Calculated properties

Q: What does r2SCAN give for La substituting for Sr in Sr3ScRhO6 [R-3c] (1 in 12)?
A: The net μ_spin per cell is 1 Bohr magnetons and the maximum local spin moment is 0.355 Bohr magnetons.

Task: estimate the r2SCAN result for the (010) β-boric oxide surface [Cmc21] (6.9 Å thick layer) (remark: doubtful: it includes the strain energy of another functional's geometry).
Answer: surface energy γ 0.65 J/m2
Experiment gives B2O3 (phase not stated) a mean surface energy of 0.096 J/m² (solid).

Task: estimate the r2SCAN-L result for Pt3S2O2 [P4232] (remark: doubtful: it includes the strain energy of another functional's geometry).
Answer: mixing enthalpy with respect to Pm-3n Pt3O4 and Pm-3n Pt3S4 221.7 meV atom⁻¹

Q: What does PBEsol give for a (010) film of Ba2YS3 (about 13 Å thick (on the ordered crystal's own axes), with Te for the outermost S)?
A: The electronic density of states near the Fermi level (within about 0.2 eV) is 0.382 states/eV per atom.

Q: What does PBEsol+DMFT give for the neutral vanadium vacancy (Vac_V) (site 1 of 2) in V2Nb3HfN6 [P3m1] (48 atoms/cell)?
A: The largest long-lived d-shell local moment in the paramagnetic state is 0.424 Bohr magnetons and the max. instantaneous d moment is 1.756 Bohr magnetons.

Task: estimate the N12 result for neutral interstitial Cu (Cu_i) in Al3GaP3As [Cm] (relative to the pure elements, supercell of 32 atoms) (remark: doubtful: it includes the strain energy of another functional's geometry).
Answer: E_f 1.46 eV

Q: What does PBEsol give for the (010) MnMo2V6 surface [C2/m] (4.3 Å thick layer)?
A: The surface energy γ is 2.97 J/m2.

Q: What does HSE06 give for U3Pt3Sn4 [I-43d] (remark: not the ground state)?
A: The electronic density of states near the Fermi level (within about 0.4 eV) is 0.688 states/eV per atom, the spin polarization near the Fermi level is -6.90 % and the maximum local spin moment is 2.131 Bohr magnetons.